low-density amorphous InGaZnO4 (5.53 g/cm³), O atom (bonded to 1 Ga and 2 Zn; 3.19 Å from the defect) at an O vacancy holding one H (charge +1; as H on metal; the missing O was bonded to 1 Ga and 2 Zn; nearest metals Zn at 2.1 Å, Ga at 2.2 Å, Zn at 2.5 Å, Zn at 3.3 Å and Ga at 3.8 Å) / r²SCAN (remark: such values missed their lab check; a learned potential made the glass; includes a lasting rearrangement of the glass) / ¹⁷O C_Q 5.34 MHz / quadrupolar asymmetry 0.38
splitting of chemisorbed SiHCl2 into adsorbed SiCl2 and a hydrogen adatom on Si-terminated CoSi2(111) / harmonic transition-state theory on optB88-vdW//rev-vdW-DF2 (remark: the same calculation in rev-vdW-DF2 missed its lab check on barriers) / log₁₀ of the forward rate constant kf (s⁻¹) at 200 °C 8.5 / log₁₀ of the forward rate constant kf (s⁻¹) at 300 °C 9.2 / log₁₀ of the forward rate constant kf (s⁻¹) at 400 °C 9.7 / 300 °C reverse rate constant per site at unit coverages, log10(k/s⁻¹) 8.2
GaN (wurtzite), Zn content 25% and Ti content 25% of cation sites, fully relaxed, single Ga24Zn12Ti12N48 SQS, single domain / r²SCAN+rVV10 (remark: not checked against measurements) / stiffness tensor element c11 294 GPa / stiffness tensor element c12 138 GPa / stiffness tensor element c13 120 GPa / stiffness tensor element c33 291 GPa / stiffness tensor element c44 73 GPa
the gas-phase reaction SnMe3(NEtMe) → SnMe2(NEtMe) + Me / CCSD(T)//PBE0-D3(BJ) / bond dissociation enthalpy, ΔH_298 278.8 kJ/mol
clean (111) facet of Cu, reaction [C6H5S]* + Ru(EtCp)2 → EtCp* + [C6H5S]Ru(EtCp) (Ru(EtCp)2 = bis(ethylcyclopentadienyl)ruthenium) at a full inhibitor layer of benzenethiol (bound by PhSH → C6H5S* + ½ H2; 5.4 per nm²), less one molecule per cell,, 1.48 nm² periodic slab model / optB88-vdW//r²SCAN+rVV10 (remark: not checked against measurements; a higher saddle may lie on the way; an inhibitor lifts off the surface, over an unknown barrier; from a constrained structure, not a true saddle) / ΔE‡ relative to the separated reactants 2.49 eV / activation barrier relative to the adsorbed state 3.24 eV
(Al, Cl) co-doped rutile TiO2 with 1 Al replacing Ti and 1 Cl replacing O in 8 formula units, most stable ordering identified (Cm), optimized at zero stress, undistorted rutile axes labeled so that a ≤ b / DFT-LDA (remark: the same calculation in r2SCAN+rVV10 missed its lab check; the cell is polar, so this may be a frozen ferroelectric's response; undoped rutile TiO2 comes out much too soft) / polar soft-mode frequency ωSM along a 52 cm^-1 / b-axis soft-mode frequency 52 cm^-1 / frequency of the soft mode polarized along c 121 cm^-1 / relative weight of the soft mode in the phonon part of the permittivity (E ∥ a) 0.34 / soft-mode fraction of the ionic dielectric constant along b 0.34 / soft-mode share of the c-axis lattice permittivity 0.18
Li2CuSn (F-43m, cubic), r²SCAN geometry / r²SCAN / resistivity–mean free path product, constant-λ approximation 11.1 ×10⁻¹⁶ Ω m²
dissociation of adsorbed CH3CNCH3 into adsorbed CH3CNCH2 and H on the Ni/Si-terminated NiSi(111) surface / harmonic transition-state theory on rev-vdW-DF2 (remark: this method missed its lab check on barriers; the surface itself rearranges) / log₁₀ of the forward rate constant kf (s⁻¹) at 200 °C -0.3 / log₁₀ of the forward rate constant kf (s⁻¹) at 300 °C 1.8 / log₁₀ of the forward rate constant kf (s⁻¹) at 400 °C 3.3 / 300 °C reverse rate constant per site at unit coverages, log10(k/s⁻¹) 2.7
amorphous In2O3, O atom (bonded to 4 In; 3.27 Å from the defect) at an O vacancy (charge +2; the missing O was bonded to 3 In; nearest metals In at 2.1 Å, In at 2.5 Å, In at 3.3 Å, In at 3.4 Å and In at 3.5 Å) / r²SCAN (remark: not checked against measurements; a learned potential made the glass; includes a lasting rearrangement of the glass; without the cell's charged background, about 0.2 eV higher per unit of positive charge; with the core hole its sign may differ) / initial-state chemical shift of the O 1s binding energy from its mean in the defect-free film -0.29 eV / initial-state O 1s core-level shift (CLS) from the same atom's binding energy in the pristine structure -0.25 eV
gas-phase reaction Ni(iPrCp)2 → Ni(iPrCp) + iPrCp / ωB97M-V//PBE0-D3(BJ) (remark: not checked against measurements) / bond dissociation enthalpy, ΔH_298 340.6 kJ/mol / Gibbs free energy of reaction at 298 K and 1 bar 277 kJ/mol / Gibbs free energy of reaction at 500 K and 1 bar 233 kJ/mol / Gibbs free energy of reaction at 700 K and 1 bar 188 kJ/mol
aqueous-phase reaction of HF with SiH2(OSiH3)–OSiH3 (hydrogen silsesquioxane cluster model) that breaks the Si–O bond, 3 extra explicit H2O, [etchant] = 1 M, associative pathway / LC-ωPBE-D3(BJ)/SMD//B3LYP-D4 (remark: this method missed its lab check) / free energy of the pre-reaction complex with respect to the isolated reactants at 25 °C 33.2 kJ/mol / G_rel of the 1st TS (Si–F formation with 2-fold H transfer, 25 °C, separated reactants as reference) 50.9 kJ/mol / G(adduct intermediate) − G(separated reactants) at 25 °C 46.4 kJ/mol / Gibbs free energy of TS2 (Si–O bond cleavage with 2 H transfers) relative to the separated reactants at 25 °C 46.4 kJ/mol / ΔG of the product complex vs. separated reactants (25 °C) 27.7 kJ/mol
WC (P-6m2, hexagonal), Mn_W defect, chemical potentials bounded by the elemental phases or spontaneous vacancy formation, competing compounds not considered / PBEsol on r²SCAN geometries (remark: not checked against measurements) / solution energy of Mn under W-rich conditions, relative to bulk Mn 1.09 eV / solution energy of Mn under C-rich conditions, relative to bulk Mn 0.60 eV
uncovered (0001) face of cobalt, C atom (in C4H9S; bonded to 2 H, C and S) of reacted BuSH (split into C4H9S (on Co) and H (on Co)), adsorbed at an areal density of 1.19/nm² / RPBE ΔSCF on r²SCAN+rVV10 geometries (remark: its lab check passed, but had no case like this; other products may be lower) / binding energy Eb of the carbon 1s level with respect to the Fermi energy after calibration to one experimental line 284.63 eV
an isolated pair of neutral Cr and Co atoms, lowest electronic state found, head-on collision, by centre-of-mass energy / scalar-relativistic ωB97M-V (remark: not checked against measurements) / internuclear separation at closest approach for E = 1 eV 1.804 Å / internuclear separation at closest approach for E = 3 eV 1.595 Å / internuclear separation at closest approach for E = 10 eV 1.318 Å / internuclear separation at closest approach for E = 30 eV 1.117 Å / internuclear separation at closest approach for E = 100 eV 0.899 Å / internuclear separation at closest approach for E = 300 eV 0.699 Å
bare Mo(110), C atom (in C10H14CuO4; bonded to H and 2 C, and to Mo of the surface) of the adsorbed product of the step Cu(acac)2 → Cu(acac)* + acac*, coverage 0.89 per nm² / PBEsol ΔSCF on r²SCAN+rVV10 geometries (remark: its lab check passed, but had no case like this; the product may have lower forms) / binding energy Eb of the carbon 1s level with respect to the Fermi energy after calibration to one experimental line 284.28 eV
amorphous In-Zn oxide (In:Zn = 1:3), O atom (bonded to 1 In and 3 Zn; 3.40 Å from the defect) at interstitial H (charge -1; as H on metal; nearest metals Zn at 1.6 Å, Zn at 1.8 Å, Zn at 1.8 Å, Zn at 2.5 Å and Zn at 3.3 Å) / r²SCAN (remark: not checked against measurements; a learned potential made the glass; usually not the lowest form at this charge; without the cell's charged background, about 0.2 eV higher per unit of positive charge; with the core hole its sign may differ) / initial-state chemical shift of the O 1s binding energy from its mean in the defect-free film 0.33 eV / initial-state O 1s core-level shift (CLS) from the same atom's binding energy in the pristine structure 0.14 eV